DFT results

crystal & space group & case & method & result \\
\hline
cubic Ba₆ZrS₈ & No. 225 & neutral sulfur vacancy defect (v(S)) (6-fold site), 30-atom host supercell, chemical potentials taken from the elemental phases & SevenNet-l3i5 (machine-learned potential) & formation energy 3.75 eV \\
HfTiPt2Se6Te2 & P1 & - & r2SCAN+D3(BJ) & mean distance from Hf to its 8 nearest neighbours 2.838 Å \\
orthorhombic Pt₂Cu & No. 63 & - & r²SCAN & formation energy -0.13 eV per atom \\
rhombohedral MgAg₃Ga₃ & No. 166 & (10-11) surface, 12.6 Å thin film & r²SCAN & mean distance to the nearest neighbour 2.651 Å; distance between the film's outermost nuclei 9.817 Å; shortest distance between two atoms 2.576 Å \\